Calculated properties

At the r2SCAN+rVV10 level, the Vac_N (q = 0) defect (site 5 of 7) in monoclinic Sc₄Al₃N₇ (space group Cm) (vs. pure elements, 42 atoms/cell) shows a formation energy of 4.39 eV. At the DFT-HSE06 level, the Vac_Pt (q = 0) defect in tetragonal PtAlO₄ (space group I4₁md) (vs. pure elements, 24 atoms/cell) (remark: doubtful: it includes the strain energy of another functional's geometry) shows a formation energy of 10.39 eV.